DFT results

Task: estimate the DFT (PBEsol) result for the 1/2⟨110⟩ edge dislocation in Au in Fm-3m (Burgers vector 1/2⟨110⟩, line along ⟨112⟩, glide plane (111), dipole array with cores 26 Å apart) (remark: not checked against measurements; the shear moduli aren't converged; includes a splitting whose width the cell sets).
Answer: Ec at r0 = b 0.044 eV/Å

Task: estimate the r2SCAN meta-GGA result for the threading dislocation of pure edge character (Burgers vector a) in gallium nitride in P63mc, hexagonal (Burgers vector 1/3⟨11-20⟩, line along [0001], glide plane (1-100), core structure: 5/7 ring, dipole array with cores 17 Å apart) (remark: not checked against measurements).
Answer: Ec at r0 = b 0.952 eV/Å, dislocation energy per unit length, including core and elastic contributions 2.301 eV/Å, prelogarithmic energy factor 0.793 eV/Å and dislocation formation volume per unit length 1.7 Å³/Å

Task: estimate the r2SCAN meta-GGA result for the screw-oriented perfect dislocation in boron nitride in F-43m, cubic (Burgers vector 1/2⟨110⟩, line along ⟨110⟩, lowest core structure found, dipole array with cores 13 Å apart) (remark: not checked against measurements).
Answer: Ec at r0 = b 1.299 eV/Å, dislocation energy per unit length, including core and elastic contributions 2.619 eV/Å, prelogarithmic energy factor 1.261 eV/Å and dislocation formation volume per unit length 1.7 Å³/Å

Task: estimate the r2SCAN meta-GGA result for the 90° Shockley partial dislocation in indium arsenide in F-43m, cubic (Burgers vector 1/6⟨112⟩, line along ⟨110⟩, glide plane (111), core structure: glide set, with the double-period reconstruction, dipole array with cores 21 Å apart) (remark: not checked against measurements; a filled level lies in the conduction band, which a lone core would probably empty).
Answer: mean core energy of the As and In cores for a core radius of one Burgers vector 0.164 eV/Å and average line energy of the As- and In-terminated dislocation cores, sum of core, elastic strain and fault terms 0.437 eV/Å

Q: What does r2SCAN meta-GGA give for the interstitial-type Frank partial dislocation in aluminum arsenide in F-43m, cubic (Burgers vector 1/3⟨111⟩, line along ⟨110⟩, fault plane (111), lowest core structure found, dipole array with cores 19 Å apart) (remark: not checked against measurements; the cell has little or no gap, so it may not be converged; a split core, whose energy depends on the cell)?
A: The mean core energy of the Al and As cores for a core radius of one Burgers vector is 0.822 eV/Å and the average line energy of the Al- and As-terminated dislocation cores, sum of core, elastic strain and fault terms is 1.039 eV/Å.

Task: estimate the r2SCAN meta-GGA result for the 90° Shockley partial in GaP in F-43m (Burgers vector 1/6⟨112⟩, line along ⟨110⟩, glide plane (111), core structure: glide set, with the double-period reconstruction, dipole array with cores 19 Å apart) (remark: not checked against measurements).
Answer: mean core energy of the Ga and P cores for a core radius of one Burgers vector 0.222 eV/Å, average line energy of the Ga- and P-terminated dislocation cores, sum of core, elastic strain and fault terms 0.631 eV/Å, prelogarithmic energy factor 0.186 eV/Å and excess volume per unit length, mean of the Ga and P cores 0.5 Å³/Å

Task: estimate the r2SCAN meta-GGA result for the 90° Shockley partial in SiC in F-43m (Burgers vector 1/6⟨112⟩, line along ⟨110⟩, glide plane (111), core structure: glide set, with the double-period reconstruction, dipole array with cores 15 Å apart) (remark: not checked against measurements).
Answer: mean core energy of the C and Si cores for a core radius of one Burgers vector 0.554 eV/Å, average line energy of the C- and Si-terminated dislocation cores, sum of core, elastic strain and fault terms 1.337 eV/Å, prelogarithmic energy factor 0.378 eV/Å and excess volume per unit length, mean of the C and Si cores 0.7 Å³/Å

Task: estimate the r2SCAN meta-GGA result for the 30° Shockley partial dislocation in zinc sulfide in F-43m, cubic (Burgers vector 1/6⟨112⟩, line along ⟨110⟩, glide plane (111), core structure: glide set, unreconstructed, dipole array with cores 18 Å apart) (remark: not checked against measurements).
Answer: mean core energy of the S and Zn cores for a core radius of one Burgers vector 0.176 eV/Å, average line energy of the S- and Zn-terminated dislocation cores, sum of core, elastic strain and fault terms 0.346 eV/Å, prelogarithmic energy factor 0.091 eV/Å and excess volume per unit length, mean of the S and Zn cores 1.5 Å³/Å

Task: estimate the DFT (PBEsol) result for the 1/2⟨110⟩ dislocation with its line perpendicular to the Burgers vector in silver in Fm-3m, cubic (Burgers vector 1/2⟨110⟩, line along ⟨112⟩, glide plane (111), dipole array with cores 25 Å apart) (remark: not checked against measurements; includes a splitting whose width the cell sets).
Answer: Ec at r0 = b 0.046 eV/Å

Q: What does r2SCAN meta-GGA give for the 1/2⟨110⟩{001} edge dislocation in aluminum antimonide in F-43m, cubic (Burgers vector 1/2⟨110⟩, line along ⟨110⟩, glide plane (001), core structure: 5/7 ring, dipole array with cores 22 Å apart) (remark: not checked against measurements; depends a little on where the elastic correction puts the line; the crystal between the cell's cores is strongly sheared)?
A: The mean core energy of the Al and Sb cores for a core radius of one Burgers vector is 0.215 eV/Å.

Task: estimate the r2SCAN meta-GGA result for the sessile 1/6⟨20-23⟩ partial bounding an I1 basal stacking fault in indium nitride in P63mc, hexagonal (Burgers vector 1/6⟨2-203⟩, line along ⟨11-20⟩, fault plane (0001), lowest core structure found, dipole array with cores 15 Å apart) (remark: not checked against measurements; the cell has little or no gap, so it may not be converged).
Answer: mean core energy of the In and N cores for a core radius of one Burgers vector 0.866 eV/Å and average line energy of the In- and N-terminated dislocation cores, sum of core, elastic strain and fault terms 1.349 eV/Å

Q: What does r2SCAN meta-GGA give for the 30° Shockley partial dislocation in zinc selenide in F-43m, cubic (Burgers vector 1/6⟨112⟩, line along ⟨110⟩, glide plane (111), core structure: glide set, unreconstructed, dipole array with cores 19 Å apart) (remark: not checked against measurements)?
A: The mean core energy of the Se and Zn cores for a core radius of one Burgers vector is 0.149 eV/Å, the average line energy of the Se- and Zn-terminated dislocation cores, sum of core, elastic strain and fault terms is 0.312 eV/Å, the prelogarithmic energy factor is 0.084 eV/Å and the excess volume per unit length, mean of the Se and Zn cores is 1.6 Å³/Å.

Q: What does r2SCAN meta-GGA give for the screw-oriented perfect dislocation in indium phosphide in F-43m, cubic (Burgers vector 1/2⟨110⟩, line along ⟨110⟩, core structure: shuffle set, in the middle of a six-membered ring, dipole array with cores 20 Å apart) (remark: not checked against measurements)?
A: The Ec at r0 = b is 0.371 eV/Å, the dislocation energy per unit length, including core and elastic contributions is 0.677 eV/Å, the prelogarithmic energy factor is 0.277 eV/Å and the dislocation formation volume per unit length is 0.3 Å³/Å.

Q: What does DFT (PBEsol) give for the 1/2⟨111⟩ dislocation with its line perpendicular to the Burgers vector in tantalum in Im-3m, cubic (Burgers vector 1/2⟨111⟩, line along ⟨112⟩, glide plane (110), dipole array with cores 25 Å apart) (remark: not checked against measurements)?
A: The Ec at r0 = b is 0.335 eV/Å, the dislocation energy per unit length, including core and elastic contributions is 1.122 eV/Å, the prelogarithmic energy factor is 0.420 eV/Å and the dislocation formation volume per unit length is 1.3 Å³/Å.

Q: What does r2SCAN meta-GGA give for the Frank partial of vacancy type in GaAs in F-43m (Burgers vector 1/3⟨111⟩, line along ⟨110⟩, fault plane (111), lowest core structure found, dipole array with cores 18 Å apart) (remark: not checked against measurements; a split core, whose energy depends on the cell)?
A: The mean core energy of the As and Ga cores for a core radius of one Burgers vector is 0.638 eV/Å and the average line energy of the As- and Ga-terminated dislocation cores, sum of core, elastic strain and fault terms is 0.882 eV/Å.

Task: estimate the r2SCAN meta-GGA result for the threading mixed (a+c) dislocation in AlN in P63mc (Burgers vector 1/3⟨11-23⟩, line along [0001], glide plane (1-100), lowest core structure found, dipole array with cores 17 Å apart) (remark: not checked against measurements; a split core, whose energy depends on the cell; the lowest core is split in two, so its energy depends on the cell).
Answer: dislocation core energy at core radius rc = b, average of two inequivalent cores 2.638 eV/Å and mean line energy of two dissimilar cores, including core and elastic contributions 4.320 eV/Å

Q: What does DFT (PBEsol) give for the ⟨a⟩-type edge dislocation on the prismatic plane of titanium in P63/mmc, hexagonal (Burgers vector 1/3⟨11-20⟩, line along [0001], glide plane (1-100), dipole array with cores 23 Å apart) (remark: not checked against measurements; includes a splitting whose width the cell sets)?
A: The Ec at r0 = b is 0.298 eV/Å.

Task: estimate the r2SCAN meta-GGA result for the non-dissociated 60° dislocation in zinc telluride in F-43m, cubic (Burgers vector 1/2⟨110⟩, line along ⟨110⟩, glide plane (111), core structure: glide set, with a 5/7 ring and a single period, dipole array with cores 21 Å apart) (remark: not checked against measurements; the cell has little or no gap, so it may not be converged; depends a little on where the elastic correction puts the line).
Answer: mean core energy of the Te and Zn cores for a core radius of one Burgers vector 0.344 eV/Å